CaBa$_2$F$_6$ (Immm), same cell size and shape as Ba$_2$PbF$_6$
functional: DFT-r2SCAN
frequency of the lowest Γ-point optical mode (negative values denote imaginary frequencies): 16.47 cm⁻¹
mean electronic dielectric constant ε$_∞$: 2.203
orientationally averaged refractive index in the long-wavelength limit: 1.484